Computed values

Calculations on Mn3Si (Pm-3n) with PBE yield a shear modulus of 104.6 GPa and a Young's modulus of 267 GPa.